At the r2SCAN+U level, the MnO3Sr (110) surface [C222_1, #20] (outermost layer Sr, subsurface O) shows an ESS − EV (filled surface states) of 0.12 eV, a lowest empty surface level below the bottom of the conduction band of 0.26 eV and a tensile surface stress τ averaged over in-plane directions of 0.2 N/m.
According to r²SCAN, the (110) surface of TaBO4 [I41/amd] (ending in 2 O over TaB) has an ESS − EV (filled surface states) of 0.21 eV and a tensile surface stress τ averaged over in-plane directions of 3.7 N/m.
According to r²SCAN, the O4PbSr2 (101) surface [Pbam, #55] (outermost layer O, subsurface O) has an ESS − EV (filled surface states) of 0.17 eV and a tensile surface stress τ averaged over in-plane directions of 0.1 N/m.
At the r2SCAN+U level, the F6FeNb (01-1) surface [P-1, #2] (outermost layer F, subsurface 2 F) shows an ESS − EV (filled surface states) of 0.19 eV and a tensile surface stress τ averaged over in-plane directions of 0.0 N/m.
At the r²SCAN level, the (10-14) surface of MgHfO3 [R-3] (ending in half a plane of O over 2 O and MgHf) shows an ESS − EV (filled surface states) of 0.71 eV, a lowest empty surface level below the bottom of the conduction band of 0.23 eV and a tensile surface stress τ averaged over in-plane directions of 1.4 N/m.
According to r²SCAN, the (11-20) surface of 4H-AlN [P63mc] (ending in AlN over AlN) has an ESS − EV (filled surface states) of 0.40 eV, a lowest empty surface level below the bottom of the conduction band of 0.76 eV and a tensile surface stress τ averaged over in-plane directions of -0.8 N/m.
According to r²SCAN, the FNaO4SZn (130) surface [C2/c, #15] (outermost layer 2 O, subsurface OF) has an ESS − EV (filled surface states) of 0.53 eV, a lowest empty surface level below the bottom of the conduction band of 0.32 eV and a tensile surface stress τ averaged over in-plane directions of 0.7 N/m.
At the r²SCAN level, the NbO5V (101) surface [Pnma, #62] (outermost layer O, subsurface 2 O and V) shows an ESS − EV (filled surface states) of 1.85 eV and a tensile surface stress τ averaged over in-plane directions of 0.6 N/m.